According to r2SCAN+rVV10, the band of the antisymmetric C-H stretch of CH3 bonded to N (one mode per cell) at the reacting site after the step Ge-H* + Hf(NEtMe)4 → Ge-NEtMe* + HfH(NEtMe)3 on Ge(100)-(2×1), with one H on each dimer atom (1.3 nm² cell) (remark: not checked against measurements; the product may have lower forms) has an infrared intensity (per cell, field normal to the surface) of 4.3 km/mol.

According to HSE06 on r2SCAN geometries, Sb-doped MgZnO₂ (Pmc2₁), 6.25% Sb_Mg, 1.3×10²¹ cm⁻³ (chemically ordered alloy, supercell of neutral dopants, lattice constants from undoped r2SCAN, m dopant site, SOC not included) (remark: not checked against measurements; another form is close in energy, and other methods may prefer it; the valence band edge is ill-defined) has a computed mean energy of the second-lowest impurity band in the gap (above the valence band edge) of 0.94 eV, a computed bottom of the second-lowest impurity band in the gap (above the valence band edge) of 0.84 eV, a computed top of the second-lowest impurity band in the gap (above the valence band edge) of 0.96 eV, a filling of the second-lowest impurity band in the gap of 100 %, a share on Sb of the second-lowest impurity band in the gap of 28 % and a share on Sb's neighbors of the second-lowest impurity band in the gap of 55 %.

At the harmonic transition-state theory on r2SCAN+rVV10//rev-vdW-DF2 level, N₂H₄* → NH₂NH* + H* on Ru(0001) with 1.3 chd per nm² (1.59 nm² cell, chd: 1,3-cyclohexadiene) (remark: the same calculation in rev-vdW-DF2 missed its lab check on clean surfaces' barriers; the search may have missed a lower arrangement of the layer) shows a log10 of the forward rate constant in s⁻¹ (200 °C) of 6.9, a log10 of the forward rate constant in s⁻¹ (300 °C) of 8.1, a log10 of the forward rate constant in s⁻¹ (400 °C) of 8.9 and a log10 of the backward rate constant in s⁻¹ (300 °C, per site at unit coverages) of -0.6.

At the LAK on r2SCAN geometries level, an O atom (neighbours Ga at 1.84 Å (which has 4 O), Ga at 1.88 Å (4 O), Ga at 1.92 Å (5 O); 1.85 Å from the defect) at an O vacancy (charge +2; the missing O was bonded to 2 Ga and 1 Zn; nearest metals Ga at 1.9 Å, Ga at 2.2 Å, Zn at 2.5 Å, Ga at 3.4 Å and Ga at 3.5 Å) in non-crystalline Ga-Zn oxide of metal composition Ga:Zn = 2:1 (remark: such values missed their lab check; a learned potential made the glass) shows a quadrupole coupling C_Q of ¹⁷O of 4.89 MHz and a field-gradient asymmetry η of 0.52.

According to harmonic transition-state theory on rev-vdW-DF2, the loss of one H atom from adsorbed CH₃OH to the Mo(321) surface, leaving CH₃O* and H*, at a CO precoverage of 9.0 per nm² (1.11 nm² surface supercell) (remark: this method missed its lab check on clean surfaces' barriers; the layer has a lower arrangement that the search missed; the layer rearranges into a higher form than its reference, and a lower one may exist; the search may have missed a lower arrangement of the layer; any barrier to entering the layer is left out) has a log10 of the reaction probability per collision from the gas (300 °C, if the layer doesn't block it) of 0.0.

According to r2SCAN on HSE06 geometries, Zr replacing Hf in HfO₂ (space group Pca2₁, No. 29) (charge -1, spin 1/2, about C1 symmetry, nucleus: Zr with 7 O at 2.10 to 2.29 Å, part of the defect and with the most spin) (remark: not checked against measurements; the electron may be partly the host's own) has a quadrupole coupling eQVzz/h of ⁹¹Zr of 31.1 MHz.

At the r2SCAN ΔSCF on r2SCAN+rVV10 geometries level, an S atom (in SH; bonded to H, and to La of the surface; accepting 5 H bonds from O) of reacted H2S (split into SH (on La) and H (on O)) on hydroxylated hexagonal La₂O₃(0001) with a surface OH concentration of 10.0 × 10¹⁴ cm⁻² (surface coverage 0.83 nm⁻²) (remark: not checked against measurements; one of several forms of this termination; the surface is metastable, as it has a lower form; other products may be lower) shows an initial-state part of the S 2p3/2 shift (relative to S bonded to 2 H in gaseous H2S) of -3.10 eV.

According to BEEF-vdW on rescaled rev-vdW-DF2 geometries, inward diffusion of Cl at the Al-terminated γ-TiAl(110) surface (indices of the four-atom cell, 1.5 Cl atoms/nm², from its most stable site up to 2.15 Å deep to that 2.15 to 5 Å deep) (remark: not checked against measurements; metastable, as a structure with a displaced host atom lies lower; a lower minimum on the outer side makes the barrier from there higher; the saddle leads to a state with a displaced host atom) has an overall barrier (without zero-point energy) of 1.90 eV.

At the HISS level, interstitial-type O defect near the boundary of non-crystalline La₂O₃ on non-crystalline SiO₂ (located 3.2 Å from interface 1 within a-La₂O₃, at q = +2 bonded to 4 La + 1 O, at q = -2 bonded to 4 La, EF at the amorphous La₂O₃ VBM, vs molecular O₂) (remark: one site in one model; includes a wider rearrangement of the stack; the defect moves or rebonds away from this site; not converged with the cell's size; its depth differs with its charge; not checked against measurements) shows a formation energy (charge -2) of 3.84 eV.

According to HSE06 on r2SCAN geometries, GaN (space group P63mc) doped with 2.7×10²¹ cm⁻³ Hg (6.25% of the Ga sublattice) (periodic neutral impurities, r2SCAN lattice of the undoped host, spin-orbit coupling neglected) (remark: not checked against measurements; the valence band edge is ill-defined) has a computed mean energy of the second-lowest minority-spin impurity band in the gap (above the valence band edge) of 1.09 eV, a computed bottom of the second-lowest minority-spin impurity band in the gap (above the valence band edge) of 0.67 eV, a computed top of the second-lowest minority-spin impurity band in the gap (above the valence band edge) of 1.39 eV, a filling of the second-lowest minority-spin impurity band in the gap of 11 %, a share on Hg of the second-lowest minority-spin impurity band in the gap of 20 % and a share on Hg's neighbors of the second-lowest minority-spin impurity band in the gap of 65 %.

At the PBEsol on r2SCAN geometries level, vacancy-assisted Bi migration in B₂Hf (space group P6/mmm, No. 191) (Hf-site substitutional–vacancy pair, vacancy also on the Hf site) (remark: not checked against measurements; may not be converged with the cell's size) shows a solute-vacancy binding energy (positive if they attract) of 0.48 eV.

According to harmonic transition-state theory on rev-vdW-DF2, the reaction Hf(CH3O)(MeCp)2(NH)* → Hf(CH3OH)(MeCp)2N* on Hf/N-terminated HfN(100) (remark: this method missed its lab check on barriers) has a log10 of the forward rate constant in s⁻¹ (200 °C) of -13.3, a log10 of the forward rate constant in s⁻¹ (300 °C) of -8.7, a log10 of the forward rate constant in s⁻¹ (400 °C) of -5.5 and a log10 of the backward rate constant in s⁻¹ (300 °C) of 7.2.

At the r²SCAN level, an In atom (bonded to 5 O; 3.59 Å from the defect) at an O vacancy (charge +2; the missing O was bonded to 3 In and 1 Zn; nearest metals In at 2.3 Å, In at 2.5 Å, In at 2.6 Å, In at 2.8 Å and Zn at 2.9 Å) in non-crystalline In-Zn oxide of metal composition In:Zn = 2:1 (remark: not checked against measurements; a learned potential made the glass; includes a lasting rearrangement of the glass; without the cell's charged background, about 0.2 eV higher per unit of positive charge; with the core hole its sign may differ) shows an initial-state In 1s binding-energy shift (relative to its element's mean in the defect-free film) of -0.02 eV and an initial-state In 1s binding-energy shift (relative to the same atom without the defect) of -0.03 eV.

At the HSE06 on r2SCAN geometries level, a Zn atom (with a share of the trapped electrons; neighbours O at 1.97, 2.06 and 2.10 Å; nearest metal Ga at 2.45 Å; 2.72 Å from the defect) at interstitial H (charge -1; as a hydroxyl; nearest metals Zn at 2.6 Å, Zn at 2.7 Å, In at 3.0 Å, Ga at 3.5 Å and In at 3.8 Å) in amorphous InGaZnO₄ with a low mass density of 4.75 g cm⁻³ (remark: such values missed their lab check; a learned potential made the glass; the structure isn't a minimum in HSE06; metals trap two of the electrons, and in HSE06 such forms are almost never as stable as charge +1; includes a lasting rearrangement of the glass) shows a quadrupole coupling C_Q of ⁶⁷Zn of 25.0 MHz and a field-gradient asymmetry η of 0.77.

At the HSE06//r2SCAN+rVV10 level, a single Bi adatom on bare AlN(10-10) (remark: the same calculation in r2SCAN+rVV10 missed its lab check on barriers; assumes that the spin changes freely along the path) shows a hopping diffusion barrier in the easiest direction of 0.621 eV and a hopping diffusion barrier in the second easiest direction of 1.395 eV.

According to r²SCAN, Ir replacing B in zinc-blende BP (space group F4̄3m, No. 216) (remark: the spin is unsure) has a unpaired electrons (charge +2) of 0.0, a unpaired electrons (charge +1) of 1, a unpaired electrons (charge 0) of 0.0, a unpaired electrons (charge -1) of 1, a local moment on the Ir atom (charge +1, in its PAW sphere) of 0.30 μB and a local moment on the Ir atom (charge -1, in its PAW sphere) of 0.27 μB.

According to PBEsol on HSE06 geometries, a pair made of F replacing C and Mg replacing Si in 4H-CSi (4H polytype, charge 0, spin 1/2, on the hexagonal site of C and the quasi-cubic site of Si, about C1 symmetry, nucleus: Si with 4 C at 1.87 to 1.89 Å, 2.92 Å from the atom with the most spin) (remark: this charge is never the stable one) has a net spin on the atom (in its Voronoi cell) of 0.022 electrons.

According to r2SCAN+rVV10, graphene (free-standing) with a divacancy whose 4 rim atoms are N instead of C, plus one F atom (where the atom lands) has a distance from the sheet's mid-plane of 1.74 Å, a Bader charge of F of -0.59 e, a magnetic moment in the PAW sphere of F of 0.05 μB, a shortest distance from the guest F to the sheet's C of 1.47 Å and a largest displacement of an atom of the sheet of 0.79 Å.

According to LDA on r2SCAN+rVV10 geometries, a t-ZrO₂ (101) slab in vacuum (P42/nmc, 6 cation layers) (indexing cell 3.6 Å × 3.6 Å × 5.2 Å, H₂O uptake of 2 per 45 Å² per side) (remark: not checked against measurements) has an energy relative to the bulk monoclinic (P21/c) phase and free H2O at 0 K of 130.7 meV per cation and an energy of the crystal that it was cut from relative to the bulk monoclinic (P21/c) phase of 54.7 meV per cation.

According to r²SCAN, cleavage along a (111) plane decorated with C interstitials in Ir (space group Fm3̄m, No. 225) (carbon sheet concentration 3.91/nm², equivalent to 1 in every 4 primitive planar cells, neutral supercell, split at an interlayer distance of 2.22 Å) (remark: not checked against measurements) has a change in the rigid work of separation per C atom (from the pure crystal's) of -1.75 eV, a peak traction (in rigid separation) of 35.8 GPa and a relative change in the peak traction (from the pure crystal's) of -15.6 %.

At the r²SCAN level, the 12 O atoms (those within 4 Å of the defect) at an O vacancy (charge 0; the missing O was bonded to 3 In and 1 Zn; nearest metals In at 1.8 Å, In at 2.1 Å, Zn at 2.4 Å, In at 2.4 Å and Ga at 2.9 Å) in amorphous In-Ga-Zn oxide (In:Ga:Zn = 3:1:1) (remark: not checked against measurements; a learned potential made the glass) shows a mean initial-state O 1s binding-energy shift (relative to the same atoms without the defect) of 0.31 eV.

According to r2SCAN + transition-state theory with a kT/h prefactor, a Si dangling bond (backed by three Si, a centre of the Pb family) near the interface of interface model 3 of SiO₂ on Si(001) (0.9 Å into the Si from interface 1, total charge +1, reaction: Si-F → bare Si + F in a nearby bond) (remark: one path at one site in one model; more than one step, with one saddle converged; not checked against measurements) has a log10 of the reverse rate per second (at 125 °C) of -5.7 and a log10 of the reverse rate per second (at 400 °C) of 2.1.

According to rev-vdW-DF2, the reaction HMe-amd* → Me-amd* + H* on Al/Cu-terminated θ-CuAl2(101) (HMe-amd: N,N'-dimethylacetamidine, Me-amd: N,N'-dimethylacetamidinate) has a N-H distance in the transition state (breaking bond) of 1.41 Å, a magnitude of the transition state's imaginary frequency (rigid slab) of 1065 cm-1, a net Bader charge on the adsorbate in the transition state of -0.73 e and a zero-point correction to the forward barrier of -0.21 eV.

At the r2SCAN+rVV10 level, α-quartz SiO2(10-10) with 7.6 vicinal silanols per nm², after replacing 7.6 OH per nm² by F (1.31 nm² cell) shows a number of broken back bonds in the cell of 0.

According to rev-vdW-DF2, the reaction Co(tmeda)Cl2* → Co(CH3N(CH2)CH2CH2N(CH3)CH3)Cl2* + H* on Co/Si-terminated CoSi(100) precovered with 3.8 I per nm² (1.56 nm² cell, tmeda: tetramethylethylenediamine) (remark: this method missed its lab check on clean surfaces' barriers; the search may have missed a lower arrangement of the layer; any barrier to entering the layer is left out) has an energy of the transition state relative to the gas-phase reactant of -1.21 eV.

At the rev-vdW-DF2 on r2SCAN+rVV10 geometries level, W (single atom) / free-standing pristine hexagonal SiO₂ bilayer (remark: not checked against measurements; the top is a crossing of two electronic states; a lower site may be missing; a trap on the path costs more to leave; assumes that the spin changes freely) shows a barrier to pass through the sheet from where it lands of 0.98 eV.

At the PBEsol on HSE06 geometries level, Cl on O's site in cubic Y2O3 (space group Ia-3) (charge 0, spin 1/2, about C1 symmetry, nucleus: Cl with 4 Y at 2.53 to 2.75 Å and 1 O at 2.89 Å, part of the defect, 2.64 Å from the atom with the most spin) (remark: the isotropic part lacks core polarization; in a test radical the isotropic part was over 25% off the all-electron value) shows an isotropic ³⁵Cl hyperfine coupling a of 13.8 MHz and an axial ³⁵Cl hyperfine coupling b (A∥ = a + 2b) of 0.55 MHz.

At the r²SCAN level, H diffusion along the Σ5(310)[001] STGB in fcc Al (remark: this method missed its lab check) shows a segregation energy from its most stable site in bulk Al (negative if bound) of -0.36 eV.

At the r2SCAN+rVV10//rev-vdW-DF2 level, chd adsorbed on Al/Ru-terminated RuAl(110) (chd: 1,3-cyclohexadiene) (remark: the same calculation in rev-vdW-DF2 missed its lab check; the slab's lower magnetic state isn't used) shows an adsorption energy (negative if bound) of -2.31 eV and a formation energy (against CH4(g) and H2(g)) of 5.09 eV.

According to PBEsol on r2SCAN geometries, Zn replacing Ir in IrSi (space group Pnma, No. 62) (chemical potentials bounded by the elemental phases or spontaneous vacancy formation, competing compounds not considered) (remark: not checked against measurements) has a solution energy (Ir-rich, Zn from bulk Zn) of 1.02 eV and a solution energy (Si-rich, Zn from bulk Zn) of -0.43 eV.

According to LAK on r2SCAN geometries, a Ga atom (bonded to 5 O at 1.88 to 2.06 Å) in non-crystalline In-Ga oxide of metal composition In:Ga = 1:5 (quenched structure 5, no defects) (remark: such values missed their lab check; a learned potential made the glass) has a quadrupole coupling C_Q of ⁷¹Ga of 18.7 MHz.

According to ωB97M-V/SMD//B3LYP-D4, the intermediate in the aqueous cleavage of the Si-C bond of Si(OH)2-CH2 in the ring Si(OH)2CH2(SiH2CH2) (a cluster model of SiC or SiCO) by OH⁻ (3 further explicit waters, etchant at 1 mol/L, associative path; at this point: adduct) has a Si-C Wiberg bond order (bond to the leaving group) of 0.62, an intrinsic atomic orbital charge on the central Si of 1.66 e and an intrinsic atomic orbital charge on the leaving C of -1.12 e.